DFT-PBEsol gives Pb substituting for Bi in Ga3Bi [P63/mmc] (1 in 6) a lattice constant a of 6.594 Å, a lattice constant c of 4.623 Å, a mean distance from the doped site to its 12 nearest neighbours of 3.214 Å and a change in volume per atom of -0.357 %. DFT-r2SCAN gives Au_Pd in Al3 Ba1 Pd2 [Cmcm] (1 in 8) a lattice constant a of 10.92 Å, a lattice constant b of 8.118 Å, a lattice constant c of 5.509 Å, a mean distance from the doped site to its 8 nearest neighbours of 2.676 Å and a change in volume per atom of 0.646 %. DFT-r2SCAN predicts that Cd substituting for Al (site 2 of 2) in Sc2GaAl2N5 [R3m] (1 in 8) has a lattice constant a of 3.057 Å, a lattice constant c of 36.97 Å, a mean distance from the doped site to its 6 nearest neighbours of 2.241 Å and a change in volume per atom of 2.493 %. DFT-r2SCAN gives F_O (site 4 of 8) in Ca3 La1 O12 Ti4 [Pm] (1 in 24) a lattice constant a of 5.430 Å, a lattice constant b of 7.756 Å, a lattice constant c of 5.486 Å, a mean distance from the doped site to its 2 nearest neighbours of 2.124 Å and a change in volume per atom of 0.760 %. DFT-PBEsol gives Fe_V in tavorite-type VPO₄F (1 in 4) a lattice constant a of 7.209 Å, a lattice constant b of 7.180 Å, a lattice constant c of 7.211 Å, a mean distance from the doped site to its 6 nearest neighbours of 1.968 Å and a change in volume per atom of 0.547 %. r2SCAN+rVV10 predicts that Bi_Ta (next to 3 Se and 3 Te) in Se3 Ta1 Te1 W1 [P3m1] (1 in 8) has a lattice constant a of 3.447 Å, a lattice constant c of 26.71 Å, a mean distance from the doped site to its 6 nearest neighbours of 2.897 Å and a change in volume per atom of 1.382 %. r2SCAN+rVV10 predicts that Pb4 S1 Sn1 Te4 [Cm] has a lattice constant a of 7.778 Å, a lattice constant b of 4.490 Å and a lattice constant c of 18.49 Å. DFT-r2SCAN predicts that Sc3InAl4N8 [Cm] has a lattice constant a of 19.93 Å, a lattice constant b of 3.044 Å and a lattice constant c of 5.329 Å. DFT-r2SCAN gives MgTaIrZn [F-43m] a lattice constant a of 6.285 Å. DFT-r2SCAN gives Ca substituting for Yb in YbPdCu4 [F-43m] (1 in 4) (remark: doubtful) a lattice constant a of 6.997 Å, a mean distance from the doped site to its 16 nearest neighbours of 2.949 Å and a change in volume per atom of 0.336 %. DFT-r2SCAN predicts that Ga substituting for Zn (14-fold site) in Y4FeZn3 [P4/mmm] (1 in 12) has a lattice constant a of 3.550 Å, a lattice constant c of 14.18 Å, a mean distance from the doped site to its 14 nearest neighbours of 3.287 Å and a change in volume per atom of 0.078 %. DFT-r2SCAN predicts that C1 Ge2 Mn2 Zr2 [I4/mmm] has a lattice constant a of 3.947 Å and a lattice constant c of 14.01 Å. r2SCAN+rVV10 gives Co_B in B1 S3 Tl3 [P2₁/m] (1 in 4) a lattice constant a of 5.434 Å, a lattice constant b of 9.805 Å, a lattice constant c of 6.631 Å, a mean distance from the doped site to its 3 nearest neighbours of 2.123 Å and a change in volume per atom of 1.159 %. DFT-r2SCAN gives Al_Zn (next to 4 S) in ordered Mg₀.₅Zn₀.₅S₀.₇₅Se₀.₂₅ [R3m] (1 in 8) a lattice constant a of 3.972 Å, a lattice constant c of 38.71 Å, a mean distance from the doped site to its 4 nearest neighbours of 2.315 Å and a change in volume per atom of 0.745 %. DFT-r2SCAN gives Al2 Ni4 Sc1 Ti1 [P4/mmm] a lattice constant a of 4.184 Å, a lattice constant c of 5.957 Å, a density of 6.074 g/cm³, a mean distance to the nearest neighbour of 2.541 Å and a mean distance from Sc to its 14 nearest neighbours of 2.772 Å. DFT-PBEsol gives Al3 Cr4 [I4/mmm] a lattice constant a of 2.954 Å and a lattice constant c of 20.15 Å. rev-vdW-DF2 predicts that In2 S5 Zn2 [R3m] has a lattice constant a of 3.888 Å, a lattice constant c of 45.82 Å, a density of 4.324 g/cm³, a mean distance to the nearest neighbour of 2.401 Å and a mean spacing of the layers of 15.27 Å. Measurements on it find a = 3.85, c = 46.27 Å (IIIa, 300 K). DFT-r2SCAN predicts that Au_Ni (next to 4 Cu, 1 Sb and 3 Sn) in Cu3 Ni6 Sb1 Sn2 [P3̄m1] (1 in 24) has a lattice constant a of 4.207 Å, a lattice constant c of 10.30 Å, a mean distance from the doped site to its 8 nearest neighbours of 2.688 Å and a change in volume per atom of 1.511 %. r2SCAN+D3(BJ) predicts that MnCoO4 [C2/m] has a lattice constant a of 10.14 Å, a lattice constant b of 2.835 Å, a lattice constant c of 4.861 Å, a density of 4.800 g/cm³, a mean distance to the nearest neighbour of 1.872 Å and a β of the conventional cell of 118.3 °. DFT-r2SCAN predicts that Zr_Ta (next to 8 Ta) in Pt1 Ta8 [Fmmm] (1 in 32) has a lattice constant a of 4.677 Å, a lattice constant b of 9.917 Å, a lattice constant c of 13.72 Å, a mean distance from the doped site to its 8 nearest neighbours of 2.876 Å and a change in volume per atom of 0.543 %. DFT-r2SCAN gives C substituting for N (site 4 of 4) in Hf5TiN6 [P2/m] (1 in 12) a lattice constant a of 5.511 Å, a lattice constant b of 3.185 Å, a lattice constant c of 7.769 Å, a mean distance from the doped site to its 6 nearest neighbours of 2.252 Å and a change in volume per atom of 0.636 %. DFT-r2SCAN predicts that Na_Sr in O4 Sr1 Y2 [Cmcm] (10% Na) has a lattice constant a of 3.363 Å, a lattice constant b of 11.16 Å, a lattice constant c of 11.06 Å, a mean distance from the doped site to its 6 nearest neighbours of 2.648 Å and a change in volume per atom of -0.171 %. r2SCAN+D3(BJ) predicts that S1 Se3 Te2 Zr3 [P3m1] has a lattice constant a of 3.823 Å and a lattice constant c of 19.05 Å. DFT-PBEsol gives Au1 Sn1 Sr1 [Cmcm] a lattice constant a of 4.773 Å, a lattice constant b of 8.273 Å, a lattice constant c of 8.014 Å, a density of 8.465 g/cm³, a mean distance to the nearest neighbour of 2.972 Å and a mean distance from Sr to its 12 nearest neighbours of 3.408 Å. DFT-r2SCAN predicts that Co_Fe in Ca1 Fe1 Ga1 O4 [Cmcm] (1 in 6) has a lattice constant a of 6.091 Å, a lattice constant b of 9.257 Å, a lattice constant c of 6.404 Å, a mean distance from the doped site to its 4 nearest neighbours of 1.883 Å and a change in volume per atom of -0.189 %. r2SCAN+D3(BJ) gives Ga2 In4 Se3 Te3 [P3m1] a lattice constant a of 4.091 Å and a lattice constant c of 25.55 Å. DFT-r2SCAN gives Cu2ZnSnSe3Te [Cm] a lattice constant a of 8.232 Å, a lattice constant b of 8.173 Å and a lattice constant c of 7.110 Å. r2SCAN+D3(BJ) predicts that Se substituting for Bi (3-fold site) in BiAt [C2/m] (1 in 12) has a lattice constant a of 14.82 Å, a lattice constant b of 4.486 Å, a lattice constant c of 10.69 Å, a mean distance from the doped site to its 3 nearest neighbours of 2.836 Å and a change in volume per atom of -1.563 %. DFT-r2SCAN gives Zn_Al in Al1 Hf4 Ni1 [I422] (1 in 4) a lattice constant a of 6.667 Å, a lattice constant c of 5.051 Å, a mean distance from the doped site to its 2 nearest neighbours of 2.524 Å and a change in volume per atom of -0.528 %. DFT-r2SCAN predicts that Cd_In in As1 Hg1 In1 Se1 [R3m] (1 in 7) has a lattice constant a of 4.323 Å, a lattice constant c of 21.45 Å, a mean distance from the doped site to its 4 nearest neighbours of 2.632 Å and a change in volume per atom of -0.234 %. DFT-r2SCAN predicts that Mn_Ag (site 1 of 3) in ordered Ag₃Ta₀.₅Nb₀.₅Te₄ [P4̄m2] (1 in 12) has a lattice constant a of 9.086 Å, a lattice constant c of 6.400 Å, a mean distance from the doped site to its 4 nearest neighbours of 2.685 Å and a change in volume per atom of -0.607 %. DFT-r2SCAN predicts that O4 Tl1 W1 [Cmmm] has a lattice constant a of 7.325 Å, a lattice constant b of 7.460 Å, a lattice constant c of 3.067 Å, a density of 8.963 g/cm³, a mean distance to the nearest neighbour of 1.992 Å and a mean distance from W to its 6 nearest neighbours of 1.951 Å.